DFT results

At the r2SCAN+rVV10 level, a short-circuited metal-insulator-metal stack (metal: Pt(111), insulator: wurtzite Al0.67Sc0.33N(0001)) (8 cation planes thick, ordered alloy with zigzag chains of the rarer cation, fcc Pt strained to fit the film, single domain, with 1/3 F added for each outermost cation at its top interface, polarized away from the top interface, at the interface that the polarization points toward) (remark: not checked against measurements; an interface reacted) shows a vertical distance between the outermost film cations and the electrode's surface plane of 2.40 Å, a vertical buckling in the electrode's terminating layer at the interface of 0.12 Å, a Bader charge per unit area of the electrode half nearer the interface of -5.24 e/nm², a Bader atomic charge averaged over the film's outermost N atoms of -2.18 e and a maximum vertical offset Δz of the film's N from its outermost cations (positive toward the electrode) of -0.44 Å.